Computed values

compound; space group; system; theory; e²qQ/h for ⁶⁹Ga [MHz]; atomic spin population (Voronoi partitioning) [electrons]
wurtzite gallium(III) nitride; P6₃mc; Mn–O complex (Mn_Ga–O_N), charge +1, spin 2, about Cs symmetry, nucleus: Ga with 4 N at 1.94 to 1.98 Å, 3.24 Å from the atom with the most spin; PBEsol on HSE06 geometries; 8.57; 0.011